DFT results

DFT-HSE06 gives Ca2LaAg2Al7 (R-3m) (remark: doubtful: it includes the strain energy of another functional's geometry) a ΔE$_f$ of -0.39 eV/atom. DFT-r2SCAN gives TiNb2Cd (P42/mmc) a ΔE$_f$ of 0.10 eV/atom. DFT (LDA) gives rhombohedral YPd$_4$Cu$_2$Ga (R-3m) (remark: doubtful: it includes the strain energy of another functional's geometry) a ΔE$_f$ of -0.52 eV/atom. DFT-r2SCAN predicts that monoclinic Co$_2$Ni$_2$CuAl$_5$ (P2/m) has a ΔE$_f$ of -0.54 eV/atom. rSCAN gives CuLuTe2 (R-3m) (remark: doubtful: it includes the strain energy of another functional's geometry) a ΔE$_f$ of -0.80 eV/atom. MS0 gives Hf4MgN2O (P-6m2) a ΔE$_f$ of -1.44 eV/atom. PET-OMat-S (machine-learned potential) predicts that tetragonal Al$_5$MoRh$_4$ (P4/mmm) has a ΔE$_f$ of -0.86 eV/atom. WC predicts that orthorhombic TaFeP (Pnma) (remark: doubtful: it includes the strain energy of another functional's geometry) has a ΔE$_f$ of -0.92 eV/atom. DFT-PBEsol gives triclinic MnSnF$_6$ (P-1) a ΔE$_f$ of -2.43 eV/atom. N12 predicts that monoclinic BaMgAg$_2$Al (C2) (remark: doubtful: it includes the strain energy of another functional's geometry) has a ΔE$_f$ of -0.11 eV/atom. DFT-r2SCAN gives In4Pd6SnPb (C2/m) a ΔE$_f$ of -0.45 eV/atom. DFT-PBEsol predicts that triclinic Sc$_3$AuO$_6$ (P-1) has a ΔE$_f$ of -2.78 eV/atom. DFT-HSE06 predicts that tetragonal TiW$_5$Al$_2$ (P-4m2) has a ΔE$_f$ of -0.12 eV/atom. MS-PBEl predicts that Br1 Cl5 Cs2 Ru1 (I4mm) (remark: doubtful: it includes the strain energy of another functional's geometry) has a ΔE$_f$ of -1.20 eV/atom. DFT-r2SCAN predicts that tetragonal Rb$_2$NbSeCl$_5$ (I4mm) has a ΔE$_f$ of -1.78 eV/atom. DFT-HSE06 gives hexagonal TaW$_2$AlC$_2$ (P6$_3$/mmc) (remark: doubtful: it includes the strain energy of another functional's geometry) a ΔE$_f$ of -0.23 eV/atom. vdW-DF3-opt1 gives hexagonal MgMoN$_2$ (P6$_3$mc) a ΔE$_f$ of -0.82 eV/atom. PET-OMat-S (machine-learned potential) gives Ti2MnRh2AuGa2 (P-4m2) a ΔE$_f$ of -0.58 eV/atom. PET-OMat-S (machine-learned potential) predicts that tetragonal Ca$_2$CuGa$_3$Al$_4$ (P-4m2) has a ΔE$_f$ of -0.31 eV/atom. DFT-PBEsol predicts that rhombohedral La$_2$NiAlO$_6$ (R-3) has a ΔE$_f$ of -2.77 eV/atom. DFT-HSE06 gives cubic CdPo (F-43m) a ΔE$_f$ of -0.42 eV/atom. rev-vdW-DF2 gives monoclinic Sn$_3$PtSSe$_7$ (Cm) a ΔE$_f$ of -0.33 eV/atom. MS-B86bl predicts that Rb2Cu2HfTe4 (C2/m) (remark: doubtful: it includes the strain energy of another functional's geometry) has a ΔE$_f$ of -0.70 eV/atom. DFT-r2SCAN gives orthorhombic Ca$_2$PdIrIn (Pmmn) (Pmmn order with 0% unlike pairs) a ΔE$_f$ of -0.66 eV/atom.